Calculations on cubic Sc6AlGaN2 (Fm-3m) with rSCAN (remark: doubtful: it includes the strain energy of another functional's geometry) yield an energy of mixing from Sc3GaN and Sc3AlN in the Pm-3m structure of 0.650 meV/atom.